Calculated properties

Q: What does r2SCAN+rVV10 give for the reaction Zn-O + H2O → Zn-OH + H-O of one molecule with one Zn-O bond in amorphous InGaZnO4 (at one 2.05 Å bond picked for a low transition state, with the attacked Zn bonded to 4 O, and the leaving O to 2 Ga and 2 Zn at angles of 99°, 113° and 126° to the bond, with the molecule beside it, before it reacts) (remark: a learned potential made the glass; other bonds change too)?
A: The r(Zn_attacked–O_leaving) is 2.16 Å, the d(Zn–O) between the attacked atom and the O from the molecule is 2.00 Å, the O(molecule)–H(transferred) distance is 1.04 Å and the internuclear distance r from the migrating H to the leaving-group O is 3.82 Å.